Simulation summary

the reaction CuO(hfac)* → Cu(hfac)* + O* on Cu(111), hfac: hexafluoroacetylacetonate by r2SCAN+rVV10//rev-vdW-DF2 (remark: this method puts whole depositions too far uphill) => reaction energy for separately adsorbed reactants and products 0.18 eV
Ru(0001)-(2×2) with 0.25 ML of O in hcp sites, N atom (bonded to 3 C) of intact adsorbed NEt3, coverage 0.99 per nm² by PBEsol ΔSCF on r2SCAN+rVV10 geometries (remark: its lab check passed, but had no case like this) => N 1s core-level binding energy relative to EF (calibrated against one experimental peak) 398.79 eV
freestanding (010)-oriented monoclinic ZrO2 (P21/c) thin film with a thickness of 6 cation layers, at -3% biaxial strain, bare by one-shot HSE06 on r2SCAN+rVV10 orbitals and geometries (remark: not checked against measurements; the k-mesh can miss a band edge) => mean electron affinity χ of the two faces, referenced to the bulk conduction band minimum 3.58 eV
a-InGaZnO4 (low density, 5.24 g/cc), O atom (bonded to 3 In and 1 Zn at 2.04 to 2.16 Å), defect-free, quenched sample 4 by r2SCAN with semicore states (remark: such values missed their lab check; a learned potential made the glass) => ¹⁷O NMR quadrupolar coupling parameter C_Q -0.83 MHz
non-crystalline In–Ga–Zn oxide with [In]:[Ga]:[Zn] = 2:2:1, In atom (bonded to 5 O at 2.06 to 2.18 Å), defect-free, quenched sample 2 by r2SCAN with semicore states (remark: such values missed their lab check, which had only other elements; a learned potential made the glass; the sign means little, as η is near 1) => ¹¹⁵In NQCC (C_Q) 216 MHz
a Si dangling bond (backed by three O) near the interface of SiO2 on the polar faces of 4H-SiC, 4.6 Å into the amorphous SiO2 from interface 1, the Si face, (0001), of 4H-SiC against SiO2, total charge 0, reaction: Si• + HF → Si-F + H by r2SCAN + transition-state theory with a kT/h prefactor (remark: one path at one site in one model; the released atom ends up bonded, not free; an end point may not be fully relaxed; more than one step, with one saddle converged; not checked against measurements) => zero-point-corrected log10 of the reverse reaction rate in s⁻¹ at 125 °C -38.1, zero-point-corrected log10 of the reverse reaction rate in s⁻¹ at 400 °C -17.0
gaseous MoSCl4, name: tetrachlorosulfidomolybdenum by CCSD(T)//ωB97X-D3(BJ) (remark: not checked against measurements) => vertical ionization energy 10.56 eV, adiabatic ionization potential with rearrangement of the cation 9.28 eV, electron affinity (vertical) 3.81 eV, adiabatic electron affinity 4.10 eV, anion vertical electron detachment energy (VEDE) 4.15 eV
a-Ga2O3, Ga atom (neighbours O at 1.86, 1.92, 1.95, 1.96 and 2.07 Å; nearest metal Ga at 2.87 Å; 4.39 Å from the defect) at interstitial H (charge 0; as a hydroxyl; nearest metals Ga at 2.1 Å, Ga at 2.4 Å, Ga at 2.6 Å, Ga at 2.9 Å and Ga at 3.4 Å) by r²SCAN (remark: not checked against measurements; a learned potential made the glass; this method's Ga and In couplings were 30 to 70% too small in two measured radicals; the isotropic part lacks core polarization; this form is never the stable one in HSE06) => ⁶⁹Ga isotropic hyperfine coupling constant 30.9 MHz, smallest-magnitude principal value of the ⁶⁹Ga hyperfine tensor 29.2 MHz, ⁶⁹Ga hyperfine coupling Ayy (intermediate-magnitude principal value) 30.3 MHz, largest-magnitude ⁶⁹Ga A-tensor principal component 33.3 MHz
unsupported (001) nanosheet comprising 6 cationic layers of orthorhombic Pca21-Hf0.5Zr0.5O2, polar axis c, Hf and Zr in alternate planes, with 2 HCl taken up on each face per 26 Å² cell, faces named by its polarization as cut by one-shot HSE06 on r2SCAN+rVV10 orbitals and geometries (remark: not checked against measurements) => total energy of the corresponding bulk phase relative to the bulk m-phase (P21/c) 66.7 meV per cation
densified amorphous SiO2 network, one HF molecule, at one cell's lowest site, centred 2.6 Å from the nearest atom of the undisturbed glass, closest contact H to O 1.85 Å, at rest by r2SCAN+rVV10 (remark: the glass is a bond-switching model) => total Bader charge of the molecule -0.03 e, bond length of the molecule 0.945 Å, max. atomic displ. (host atoms) 0.08 Å, glass strain energy 0.05 eV
non-crystalline In–Ga–Zn oxide with [In]:[Ga]:[Zn] = 3:1:1, In atom (bonded to 4 O and 1 H; to 5 O without the defect; 1.99 Å from the defect) at an O vacancy holding one H (charge +1; as H on metal; the missing O was bonded to 3 In; nearest metals In at 2.1 Å, In at 2.1 Å, In at 2.1 Å, Ga at 3.5 Å and In at 3.8 Å) by LAK on r2SCAN geometries (remark: such values missed their lab check, which had only other elements; a learned potential made the glass) => ¹¹⁵In NQCC (C_Q) -117 MHz
(331)/(5 5 11) asymmetric tilt interface between two fcc Ir grains in the Σ3 misorientation about [1-10] by PBEsol + Landauer transport (remark: the same calculation in r2SCAN missed its lab check) => resistance–area product (RA) 0.253 fΩ m², mean electron reflectivity seen from the (331) grain 33.4 %, mean electron reflectivity seen from the (5 5 11) grain 34.2 %, specific Landauer conductance (per unit area) 1.333 ×10¹⁵ S/m²
amorphous In-Ga oxide (In:Ga = 1:5), metal atom (of those within 4 Å) whose 1s level changes most at an O vacancy (charge +2) by HSE06 ΔSCF on r2SCAN geometries (remark: not checked against measurements; a learned potential made the glass; without the cell's charged background, about 0.2 eV higher per unit of positive charge; some sites include a lasting rearrangement of the glass) => Ga 2p ⟨ΔEb⟩ over 6 Ga sites (zero at the mean Ga binding energy of the film without defects) 0.62 eV, ΔEB(Ga 2p) relative to the Ga average in the defect-free film (minimum of 6 Ga sites) 0.08 eV, XPS binding-energy shift of Ga 2p from the gallium average in the defect-free film (highest value among 6 sites where the probed atom is Ga) 0.92 eV
regular Si-O bond near the a-HfO2/a-SiO2 interface, 1.3 Å into the amorphous SiO2 from interface 1, total charge 0, reaction: Si-O + a free H atom → Si• + H-O by HSE (remark: one path at one site in one model; the bonds that change differ from those named; the path may cross electronic states; an end point may not be fully relaxed; more than one step, with one saddle converged; not checked against measurements) => energy of the transition state relative to the neutral site alone and a free H atom 2.01 eV
niobium (Nb) [No. 229], dissolved Co by PBEsol on r2SCAN geometries (remark: the same calculation in r2SCAN missed its lab check on differences between solutes) => activation energy for vacancy-mediated diffusion at equilibrium, referenced to the most stable site 4.15 eV
dipolar dissociation (DD) channel e⁻ + CoI(CO) → I⁻ + [Co(CO)]⁺ + e⁻ (gas phase) by ωB97M-V//ωB97X-D3(BJ) (remark: not checked against measurements) => thermochemical onset at 0 K 7.16 eV